Calculated properties

Calculations on an S atom (in SH; bonded to H, and to Ge of the surface) of the adsorbed product of the step H2S → SH* + H* (H2S dissociates at a bond to H) on bare Ge(100), with buckled dimers (p(2×2)) (coverage 0.78 per nm²) with PBEsol ΔSCF on r2SCAN+rVV10 geometries (remark: its lab check passed, but had no case like this; the product may have lower forms) yield a BE(S 2p3/2) relative to E<sub>vac</sub> of the surface prior to adsorption (single-line experimental calibration) of 166.75 eV.